Computed values

Within r²SCAN, RbO3I (space group R3m, no. 160) (remark: doubtful: two programs disagree under PBEsol) is found to have a mean distance from the I site to its 3 nearest neighbours of 1.816 Å.